Relaxed structures from a DFT study of F on C's site at the Si core of the Frank partial of vacancy type in SiC (P63mc)

They can include metastable forms and reference structures, such as a clean host or a free molecule. Learned potentials proposed many of the starting structures, and made any amorphous part.

The defect in the perfect supercell (C383FSi384, charge +1), relaxed in r2SCAN:
768
Lattice="15.992 -20.1532 0 15.992 20.1532 0 0 0 12.3107" pbc="T T T"
Si 17.832 -17.504 0.003
C 17.789 -15.659 0.001
Si 15.994 -15.07 0.001
C 10.661 -13.22 0
C 15.992 -13.195 0
C 21.32 -13.222 0
Si 14.211 -12.57 0
Si 19.549 -12.578 0
C 8.884 -10.699 0
C 14.214 -10.683 0
C 19.546 -10.689 0
Si 10.658 -10.068 0
Si 15.992 -10.06 0
Si 21.324 -10.07 0
C 10.66 -8.182 0
C 15.992 -8.176 0
C 21.323 -8.183 0
Si 7.109 -7.561 0
Si 23.1 -7.555 0
Si 12.437 -7.549 0
Si 17.769 -7.547 0
C 7.109 -5.665 0
C 12.437 -5.657 0
C 17.769 -5.655 0
C 23.101 -5.661 0
Si 5.334 -5.049 0
Si 10.66 -5.036 0
Si 15.992 -5.032 0
Si 21.324 -5.035 0
Si 26.653 -5.047 0
C 5.331 -3.157 0
C 26.655 -3.154 0
C 10.659 -3.148 0
C 15.992 -3.145 0
C 21.325 -3.147 0
Si 3.555 -2.54 0
Si 8.883 -2.519 0
Si 14.214 -2.516 0
Si 19.547 -2.516 0
Si 24.877 -2.52 0
C 30.172 -0.725 0
C 3.548 -0.637 0
C 8.881 -0.624 0
C 14.214 -0.622 0
C 19.549 -0.622 0
C 24.884 -0.624 0
Si 5.328 -0.005 0
Si 10.659 0 0
Si 15.992 0 0
Si 21.325 0 0
Si 26.659 -0.001 0
C 5.318 1.887 0
C 10.657 1.888 0
C 15.992 1.888 0
C 21.327 1.888 0
C 26.665 1.89 0
Si 7.103 2.52 0
Si 12.436 2.518 0
Si 17.77 2.518 0
Si 23.102 2.519 0
Si 28.435 2.531 0
C 7.101 4.414 0
C 12.435 4.412 0
C 17.769 4.412 0
C 23.102 4.414 0
C 28.436 4.426 0
Si 5.329 5.044 0
Si 10.659 5.035 0
Si 15.992 5.033 0
Si 21.323 5.036 0
Si 26.65 5.046 0
C 10.659 6.923 0
C 15.992 6.921 0
C 21.324 6.924 0
Si 8.883 7.556 0
Si 14.214 7.55 0
Si 19.546 7.552 0
Si 24.874 7.561 0
C 14.214 9.444 0
C 19.547 9.446 0
C 8.882 9.45 0
Si 10.66 10.07 0
Si 15.992 10.063 0
Si 21.324 10.069 0
C 10.659 11.959 0
C 15.992 11.952 0
C 21.325 11.957 0
Si 12.436 12.581 0
Si 17.77 12.578 0
C 12.436 14.476 0
C 17.771 14.473 0
Si 15.992 15.081 0
C 15.991 16.98 -0.001
Si 14.174 17.55 0
Si 13.308 -15.077 1.542
C 13.321 -13.201 1.538
C 18.659 -13.2 1.545
Si 11.543 -12.58 1.539
Si 16.883 -12.569 1.542
C 11.547 -10.69 1.539
C 16.881 -10.683 1.54
C 22.21 -10.698 1.539
Si 7.995 -10.077 1.54
Si 13.324 -10.064 1.54
Si 18.659 -10.063 1.54
C 7.996 -8.189 1.54
C 13.325 -8.179 1.54
C 18.658 -8.178 1.539
C 23.988 -8.188 1.539
Si 9.772 -7.554 1.54
Si 20.436 -7.551 1.539
Si 25.764 -7.562 1.539
Si 15.103 -7.547 1.539
C 9.772 -5.66 1.539
C 15.103 -5.655 1.539
C 20.435 -5.658 1.539
C 25.765 -5.666 1.539
Si 7.996 -5.04 1.539
Si 13.326 -5.033 1.539
Si 18.658 -5.033 1.539
Si 23.988 -5.039 1.539
C 2.679 -3.183 1.541
C 7.994 -3.15 1.539
C 13.325 -3.146 1.539
C 18.659 -3.146 1.539
C 23.99 -3.15 1.539
Si 6.219 -2.523 1.539
Si 11.549 -2.517 1.539
Si 16.881 -2.515 1.539
Si 22.212 -2.518 1.539
Si 27.539 -2.529 1.541
C 6.214 -0.626 1.538
C 11.547 -0.623 1.539
C 16.882 -0.622 1.539
C 22.216 -0.623 1.539
C 27.552 -0.625 1.539
Si 2.657 -0.018 1.53
Si 7.994 -0.001 1.539
Si 13.326 0 1.539
Si 18.659 0 1.539
Si 23.992 -0.001 1.538
Si 29.33 -0.02 1.538
C 2.631 1.889 1.526
C 7.989 1.888 1.538
C 13.324 1.888 1.539
C 18.659 1.888 1.539
C 23.995 1.888 1.538
C 29.352 1.888 1.518
Si 4.436 2.524 1.536
Si 9.77 2.519 1.539
Si 15.103 2.518 1.539
Si 20.436 2.518 1.539
Si 25.769 2.521 1.538
C 4.438 4.419 1.541
C 9.769 4.413 1.539
C 15.102 4.411 1.539
C 20.436 4.412 1.539
C 25.768 4.416 1.538
Si 7.994 5.038 1.539
Si 13.325 5.034 1.539
Si 18.658 5.034 1.539
Si 23.988 5.039 1.539
C 7.993 6.926 1.539
C 13.325 6.922 1.539
C 18.658 6.922 1.539
C 23.989 6.926 1.539
Si 6.219 7.562 1.54
Si 11.549 7.552 1.539
Si 16.881 7.55 1.539
Si 22.211 7.555 1.539
C 11.548 9.447 1.539
C 16.881 9.444 1.539
C 22.212 9.449 1.54
Si 7.996 10.076 1.539
Si 13.326 10.066 1.539
Si 18.659 10.066 1.539
C 13.325 11.954 1.54
C 18.659 11.955 1.54
Si 15.103 12.577 1.54
Si 20.438 12.584 1.539
C 15.102 14.472 1.541
C 20.44 14.477 1.539
Si 13.32 15.084 1.546
Si 18.666 15.085 1.54
Si 15.074 -17.506 1.605
C 15.095 -15.661 1.557
Si 18.67 -15.075 1.555
C 29.309 -3.185 1.551
C 0.901 -0.716 1.564
Si 16.899 17.554 1.572
C 15.997 -18.265 3.05
Si 17.769 -17.621 3.079
C 17.767 -15.726 3.076
Si 16.001 -15.075 3.096
C 10.662 -13.223 3.078
C 15.996 -13.2 3.083
C 21.321 -13.222 3.079
Si 14.214 -12.578 3.08
Si 19.55 -12.578 3.084
C 8.885 -10.7 3.078
C 14.215 -10.688 3.079
C 19.547 -10.688 3.08
Si 10.659 -10.07 3.079
Si 15.992 -10.062 3.08
Si 21.325 -10.07 3.079
C 10.661 -8.184 3.079
C 15.992 -8.178 3.079
C 21.323 -8.183 3.078
Si 7.108 -7.559 3.078
Si 12.437 -7.55 3.079
Si 23.1 -7.555 3.078
Si 17.769 -7.548 3.078
C 7.108 -5.664 3.078
C 12.437 -5.657 3.078
C 17.769 -5.656 3.078
C 23.1 -5.661 3.078
Si 5.332 -5.045 3.078
Si 10.66 -5.036 3.078
Si 15.992 -5.032 3.078
Si 21.323 -5.035 3.078
Si 26.652 -5.046 3.079
C 5.33 -3.153 3.078
C 26.653 -3.154 3.079
C 10.659 -3.148 3.078
C 15.992 -3.145 3.078
C 21.325 -3.147 3.078
Si 3.556 -2.528 3.079
Si 8.883 -2.519 3.078
Si 14.215 -2.516 3.078
Si 19.547 -2.516 3.078
Si 24.876 -2.521 3.078
C 3.546 -0.624 3.072
C 8.88 -0.624 3.078
C 14.214 -0.622 3.078
C 19.549 -0.622 3.078
C 24.882 -0.624 3.077
C 30.209 -0.638 3.076
Si 5.327 -0.002 3.076
Si 10.659 0 3.078
Si 15.992 0.001 3.078
Si 21.326 0 3.078
Si 26.657 -0.003 3.077
C 5.319 1.888 3.075
C 10.657 1.888 3.078
C 15.992 1.888 3.078
C 21.327 1.888 3.078
C 26.665 1.888 3.073
Si 7.103 2.52 3.076
Si 12.436 2.518 3.078
Si 17.77 2.518 3.078
Si 23.103 2.519 3.077
Si 28.438 2.523 3.076
C 7.104 4.415 3.078
C 12.435 4.412 3.078
C 17.769 4.411 3.078
C 23.103 4.413 3.078
C 28.433 4.418 3.075
Si 5.332 5.043 3.081
Si 10.659 5.035 3.078
Si 15.991 5.033 3.078
Si 21.324 5.036 3.078
Si 26.651 5.043 3.078
C 10.659 6.923 3.078
C 15.992 6.921 3.078
C 21.324 6.924 3.078
Si 8.884 7.556 3.078
Si 14.215 7.55 3.078
Si 19.547 7.552 3.078
Si 24.875 7.56 3.078
C 14.215 9.444 3.078
C 19.547 9.446 3.078
C 8.883 9.45 3.078
Si 10.66 10.07 3.078
Si 15.992 10.065 3.078
Si 21.324 10.071 3.079
C 10.659 11.959 3.078
C 15.992 11.953 3.079
C 21.324 11.959 3.079
Si 12.436 12.582 3.081
Si 17.77 12.581 3.079
C 12.434 14.475 3.083
C 17.77 14.476 3.079
Si 15.989 15.084 3.085
C 15.986 16.97 3.091
Si 14.213 17.611 3.079
Si 15.987 20.134 3.069
Si 15.104 -17.628 4.615
C 15.108 -15.734 4.616
Si 13.328 -15.107 4.617
Si 18.661 -15.104 4.62
C 13.328 -13.221 4.616
C 18.658 -13.217 4.618
Si 11.549 -12.589 4.617
Si 16.885 -12.576 4.622
C 11.55 -10.696 4.617
C 16.882 -10.687 4.619
C 22.211 -10.698 4.617
Si 7.996 -10.077 4.617
Si 13.325 -10.067 4.618
Si 18.659 -10.064 4.618
C 7.996 -8.188 4.617
C 13.326 -8.181 4.617
C 18.658 -8.179 4.617
C 23.987 -8.189 4.617
Si 9.772 -7.554 4.617
Si 20.435 -7.551 4.617
Si 25.764 -7.561 4.617
Si 15.102 -7.548 4.617
C 9.772 -5.66 4.617
C 15.103 -5.655 4.617
C 20.435 -5.658 4.617
C 25.764 -5.666 4.617
Si 7.995 -5.039 4.617
Si 13.326 -5.033 4.617
Si 18.658 -5.033 4.617
Si 23.988 -5.039 4.617
C 2.664 -3.155 4.616
C 29.318 -3.16 4.618
C 7.994 -3.149 4.617
C 13.325 -3.146 4.617
C 18.659 -3.146 4.617
C 23.989 -3.15 4.617
Si 6.218 -2.521 4.617
Si 11.549 -2.517 4.617
Si 16.881 -2.515 4.617
Si 22.212 -2.518 4.617
Si 27.541 -2.525 4.617
C 0.883 -0.626 4.612
C 6.212 -0.624 4.616
C 11.547 -0.623 4.617
C 16.882 -0.622 4.617
C 22.216 -0.623 4.616
C 27.546 -0.627 4.616
Si 2.661 -0.001 4.614
Si 7.992 -0.001 4.616
Si 13.325 0 4.617
Si 18.659 0 4.617
Si 23.991 -0.001 4.616
Si 29.319 -0.007 4.617
C 2.659 1.891 4.614
C 7.988 1.888 4.616
C 13.324 1.888 4.617
C 18.66 1.888 4.617
C 23.996 1.888 4.615
C 29.326 1.886 4.612
Si 4.439 2.523 4.617
Si 9.769 2.519 4.616
Si 15.102 2.518 4.617
Si 20.437 2.518 4.617
Si 25.771 2.52 4.616
C 4.44 4.417 4.617
C 9.769 4.413 4.617
C 15.102 4.411 4.617
C 20.436 4.412 4.617
C 25.769 4.414 4.617
Si 7.995 5.038 4.617
Si 13.325 5.034 4.617
Si 18.658 5.034 4.617
Si 23.989 5.038 4.617
C 7.994 6.926 4.617
C 13.325 6.922 4.617
C 18.659 6.922 4.617
C 23.99 6.926 4.617
Si 6.221 7.561 4.617
Si 11.549 7.553 4.617
Si 16.881 7.55 4.617
Si 22.212 7.555 4.617
C 11.548 9.447 4.617
C 16.882 9.444 4.617
C 22.213 9.449 4.617
Si 7.996 10.076 4.617
Si 13.326 10.066 4.617
Si 18.658 10.067 4.617
C 13.325 11.954 4.618
C 18.659 11.956 4.618
Si 15.102 12.58 4.619
Si 20.435 12.589 4.617
C 15.1 14.474 4.621
C 20.434 14.486 4.617
Si 13.324 15.101 4.619
Si 18.658 15.105 4.617
Si 16.879 17.623 4.619
C 15.994 -18.265 6.155
Si 17.77 -17.629 6.156
C 17.77 -15.734 6.156
Si 15.996 -15.105 6.156
C 10.664 -13.225 6.155
C 15.994 -13.218 6.156
C 21.322 -13.223 6.156
Si 14.216 -12.586 6.155
Si 19.549 -12.586 6.156
C 8.886 -10.7 6.155
C 14.216 -10.693 6.155
C 19.546 -10.693 6.156
Si 10.661 -10.073 6.155
Si 15.992 -10.063 6.156
Si 21.324 -10.072 6.155
C 10.661 -8.185 6.155
C 15.991 -8.178 6.155
C 21.323 -8.184 6.155
Si 7.107 -7.559 6.155
Si 12.437 -7.551 6.155
Si 23.1 -7.556 6.155
Si 17.769 -7.548 6.155
C 7.106 -5.663 6.155
C 12.437 -5.657 6.155
C 17.769 -5.655 6.155
C 23.1 -5.661 6.155
Si 5.33 -5.042 6.155
Si 10.66 -5.035 6.155
Si 15.992 -5.032 6.155
Si 21.323 -5.035 6.155
Si 26.652 -5.044 6.155
C 5.328 -3.151 6.155
C 26.654 -3.154 6.155
C 10.659 -3.147 6.155
C 15.992 -3.145 6.155
C 21.324 -3.147 6.155
Si 3.553 -2.522 6.155
Si 8.883 -2.518 6.155
Si 14.215 -2.515 6.155
Si 19.547 -2.516 6.155
Si 24.877 -2.52 6.155
C 3.546 -0.624 6.155
C 8.879 -0.623 6.155
C 14.214 -0.622 6.155
C 19.549 -0.622 6.155
C 24.881 -0.625 6.155
C 30.207 -0.629 6.155
Si 5.326 -0.001 6.155
Si 10.658 0 6.155
Si 15.992 0.001 6.155
Si 21.326 0 6.155
Si 26.655 -0.003 6.155
C 5.324 1.889 6.156
C 10.656 1.888 6.155
C 15.992 1.888 6.155
C 21.328 1.888 6.155
C 26.661 1.887 6.155
Si 7.104 2.52 6.156
Si 12.435 2.518 6.155
Si 17.77 2.518 6.155
Si 23.104 2.519 6.155
Si 28.434 2.521 6.155
C 7.104 4.414 6.156
C 12.435 4.412 6.155
C 17.769 4.411 6.155
C 23.103 4.413 6.155
C 28.436 4.415 6.155
Si 5.331 5.042 6.156
Si 10.659 5.035 6.155
Si 15.992 5.033 6.155
Si 21.324 5.035 6.155
Si 26.655 5.041 6.155
C 10.659 6.923 6.155
C 15.992 6.921 6.155
C 21.325 6.923 6.155
Si 8.884 7.556 6.155
Si 14.215 7.55 6.155
Si 19.547 7.552 6.155
Si 24.877 7.559 6.155
C 14.215 9.444 6.155
C 19.547 9.446 6.155
C 8.883 9.451 6.155
Si 10.661 10.071 6.155
Si 15.993 10.065 6.155
Si 21.323 10.072 6.155
C 10.66 11.96 6.155
C 15.993 11.953 6.155
C 21.323 11.961 6.155
Si 12.437 12.586 6.155
Si 17.769 12.585 6.155
C 12.436 14.482 6.155
C 17.768 14.483 6.155
Si 15.991 15.101 6.155
C 15.99 16.996 6.155
Si 14.214 17.625 6.155
Si 15.989 20.149 6.155
Si 15.103 -17.629 7.695
C 15.108 -15.734 7.695
Si 13.328 -15.107 7.694
Si 18.661 -15.104 7.692
C 13.328 -13.221 7.695
C 18.658 -13.217 7.693
Si 11.549 -12.59 7.694
Si 16.885 -12.576 7.69
C 11.55 -10.696 7.694
C 16.882 -10.687 7.692
C 22.211 -10.698 7.694
Si 7.996 -10.077 7.694
Si 13.325 -10.067 7.693
Si 18.659 -10.064 7.693
C 7.996 -8.188 7.694
C 13.326 -8.181 7.694
C 18.657 -8.179 7.694
C 23.987 -8.189 7.694
Si 9.772 -7.554 7.694
Si 20.435 -7.551 7.694
Si 25.764 -7.561 7.694
Si 15.102 -7.548 7.694
C 9.772 -5.66 7.694
C 15.103 -5.655 7.694
C 20.435 -5.658 7.694
C 25.764 -5.666 7.694
Si 7.995 -5.039 7.694
Si 13.326 -5.033 7.694
Si 18.658 -5.033 7.694
Si 23.988 -5.039 7.694
C 2.664 -3.155 7.694
C 29.318 -3.16 7.692
C 7.994 -3.15 7.694
C 13.325 -3.146 7.694
C 18.659 -3.146 7.694
C 23.989 -3.15 7.694
Si 6.218 -2.521 7.694
Si 11.549 -2.517 7.694
Si 16.881 -2.515 7.694
Si 22.212 -2.518 7.694
Si 27.541 -2.525 7.693
C 0.883 -0.626 7.697
C 6.212 -0.624 7.695
C 11.547 -0.623 7.694
C 16.882 -0.622 7.694
C 22.216 -0.623 7.694
C 27.545 -0.627 7.694
Si 2.661 -0.001 7.697
Si 7.992 -0.001 7.695
Si 13.325 0 7.694
Si 18.659 0 7.694
Si 23.991 -0.001 7.694
Si 29.319 -0.007 7.694
C 2.659 1.891 7.699
C 7.988 1.888 7.696
C 13.324 1.888 7.694
C 18.66 1.888 7.694
C 23.996 1.888 7.695
C 29.326 1.886 7.698
Si 4.439 2.523 7.695
Si 9.769 2.519 7.695
Si 15.102 2.518 7.694
Si 20.437 2.518 7.694
Si 25.77 2.52 7.695
C 4.44 4.417 7.694
C 9.769 4.413 7.695
C 15.102 4.411 7.694
C 20.436 4.412 7.694
C 25.769 4.414 7.694
Si 7.995 5.038 7.694
Si 13.325 5.034 7.694
Si 18.658 5.034 7.694
Si 23.989 5.038 7.694
C 7.994 6.926 7.694
C 13.325 6.922 7.694
C 18.659 6.922 7.694
C 23.99 6.926 7.694
Si 6.221 7.561 7.694
Si 11.549 7.553 7.694
Si 16.881 7.55 7.694
Si 22.212 7.555 7.694
C 11.548 9.447 7.694
C 16.882 9.444 7.694
C 22.213 9.449 7.694
Si 7.996 10.076 7.694
Si 13.326 10.066 7.694
Si 18.658 10.067 7.693
C 13.325 11.954 7.693
C 18.659 11.956 7.693
Si 15.102 12.579 7.692
Si 20.435 12.589 7.694
C 15.1 14.473 7.689
C 20.434 14.486 7.694
Si 13.324 15.1 7.692
Si 18.658 15.105 7.694
Si 16.879 17.623 7.691
Si 17.768 -17.621 9.234
C 17.767 -15.726 9.236
Si 16.001 -15.076 9.215
C 10.662 -13.223 9.233
C 15.996 -13.201 9.228
C 21.321 -13.222 9.233
Si 14.214 -12.578 9.231
Si 19.55 -12.578 9.228
C 8.885 -10.7 9.233
C 14.215 -10.688 9.232
C 19.547 -10.688 9.231
Si 10.659 -10.07 9.232
Si 15.992 -10.062 9.231
Si 21.325 -10.07 9.232
C 10.661 -8.184 9.232
C 15.991 -8.178 9.232
C 21.323 -8.183 9.233
Si 7.108 -7.559 9.232
Si 12.437 -7.55 9.232
Si 23.1 -7.556 9.233
Si 17.769 -7.548 9.233
C 7.108 -5.664 9.232
C 12.437 -5.657 9.233
C 17.769 -5.656 9.233
C 23.1 -5.661 9.233
Si 5.332 -5.045 9.232
Si 10.66 -5.036 9.233
Si 15.992 -5.032 9.233
Si 21.323 -5.035 9.233
Si 26.652 -5.046 9.232
C 5.33 -3.153 9.232
C 26.653 -3.154 9.231
C 10.659 -3.148 9.233
C 15.992 -3.145 9.233
C 21.325 -3.147 9.233
Si 3.557 -2.528 9.231
Si 8.883 -2.519 9.233
Si 14.215 -2.516 9.233
Si 19.547 -2.516 9.233
Si 24.876 -2.521 9.232
C 3.546 -0.625 9.239
C 8.88 -0.624 9.233
C 14.214 -0.622 9.233
C 19.549 -0.622 9.233
C 24.882 -0.625 9.234
C 30.209 -0.639 9.234
Si 5.327 -0.002 9.235
Si 10.659 0 9.233
Si 15.992 0.001 9.233
Si 21.325 0 9.233
Si 26.657 -0.003 9.233
C 5.318 1.888 9.237
C 10.657 1.888 9.233
C 15.992 1.888 9.233
C 21.327 1.888 9.233
C 26.664 1.888 9.238
Si 7.102 2.521 9.235
Si 12.436 2.518 9.233
Si 17.77 2.518 9.233
Si 23.103 2.519 9.233
Si 28.437 2.523 9.234
C 7.104 4.415 9.233
C 12.435 4.412 9.233
C 17.769 4.411 9.233
C 23.103 4.413 9.233
C 28.433 4.418 9.236
Si 5.332 5.043 9.231
Si 10.659 5.035 9.233
Si 15.991 5.033 9.233
Si 21.324 5.036 9.233
Si 26.651 5.043 9.233
C 10.659 6.923 9.233
C 15.992 6.921 9.233
C 21.325 6.924 9.233
Si 8.884 7.556 9.233
Si 14.215 7.55 9.233
Si 19.547 7.552 9.233
Si 24.875 7.56 9.232
C 14.215 9.444 9.233
C 19.547 9.446 9.232
C 8.883 9.45 9.233
Si 10.66 10.07 9.233
Si 15.992 10.065 9.232
Si 21.324 10.071 9.232
C 10.659 11.958 9.233
C 15.992 11.953 9.232
C 21.324 11.959 9.232
Si 12.436 12.582 9.23
Si 17.77 12.581 9.231
C 12.434 14.475 9.227
C 17.77 14.476 9.231
Si 15.989 15.083 9.225
C 15.986 16.968 9.218
Si 14.213 17.611 9.231
Si 15.987 20.132 9.24
C 15.997 -18.266 9.262
Si 15.068 -17.508 10.702
C 0.902 -0.721 10.743
Si 16.9 17.552 10.737
C 15.096 -15.664 10.756
Si 13.308 -15.077 10.769
Si 18.67 -15.076 10.757
C 13.321 -13.202 10.773
C 18.659 -13.2 10.766
Si 11.543 -12.58 10.772
Si 16.883 -12.569 10.769
C 11.547 -10.69 10.772
C 16.881 -10.683 10.771
C 22.21 -10.698 10.772
Si 7.995 -10.077 10.771
Si 13.324 -10.064 10.771
Si 18.659 -10.063 10.771
C 7.996 -8.189 10.771
C 13.325 -8.179 10.771
C 18.658 -8.178 10.772
C 23.988 -8.188 10.772
Si 9.772 -7.554 10.771
Si 20.436 -7.551 10.772
Si 25.764 -7.562 10.772
Si 15.103 -7.547 10.771
C 9.772 -5.66 10.771
C 15.103 -5.655 10.772
C 20.435 -5.658 10.772
C 25.765 -5.666 10.771
Si 7.996 -5.04 10.771
Si 13.326 -5.033 10.772
Si 18.658 -5.033 10.772
Si 23.988 -5.039 10.772
C 2.679 -3.184 10.769
C 7.994 -3.15 10.772
C 29.309 -3.185 10.759
C 13.325 -3.146 10.772
C 18.659 -3.146 10.772
C 23.99 -3.15 10.772
Si 6.219 -2.523 10.772
Si 11.549 -2.517 10.772
Si 16.881 -2.515 10.772
Si 22.212 -2.518 10.772
Si 27.538 -2.529 10.769
C 6.214 -0.626 10.773
C 11.547 -0.623 10.772
C 16.882 -0.622 10.772
C 22.216 -0.623 10.772
C 27.551 -0.626 10.772
Si 2.657 -0.018 10.781
Si 7.994 -0.001 10.772
Si 13.326 0 10.772
Si 18.659 0 10.772
Si 23.992 -0.001 10.772
Si 29.329 -0.022 10.772
C 2.629 1.889 10.787
C 7.989 1.888 10.773
C 13.324 1.888 10.772
C 18.659 1.888 10.772
C 23.995 1.888 10.773
C 29.35 1.887 10.792
Si 4.435 2.524 10.776
Si 9.77 2.519 10.772
Si 15.103 2.518 10.772
Si 20.436 2.518 10.772
Si 25.768 2.521 10.773
C 4.437 4.418 10.771
C 9.769 4.413 10.772
C 15.102 4.411 10.772
C 20.436 4.412 10.772
C 25.768 4.416 10.772
Si 7.994 5.038 10.772
Si 13.325 5.034 10.772
Si 18.658 5.034 10.772
Si 23.988 5.039 10.772
C 7.993 6.926 10.772
C 13.325 6.922 10.772
C 18.658 6.922 10.772
C 23.989 6.926 10.772
Si 6.219 7.562 10.772
Si 11.549 7.552 10.772
Si 16.881 7.55 10.772
Si 22.211 7.555 10.771
C 11.548 9.447 10.772
C 16.881 9.444 10.771
C 22.212 9.449 10.771
Si 7.996 10.076 10.772
Si 13.326 10.066 10.771
Si 18.659 10.066 10.771
C 13.325 11.954 10.771
C 18.659 11.954 10.771
Si 15.103 12.577 10.771
Si 20.438 12.583 10.771
C 15.102 14.472 10.769
C 20.441 14.477 10.772
Si 13.32 15.084 10.765
Si 18.666 15.085 10.77
F 15.964 -18.968 12.293
Si 15.987 19.703 12.308
